First-principles data

Sb₂BiPTe₂Se₄ (Cm, monoclinic)
functional: rVV10
remark: doubtful: the cell and its end members may not have kept one structure
E_mix (ref. SbBiTeSe₂ and SbPTeSe₂, both Cm): -7.348 meV/atom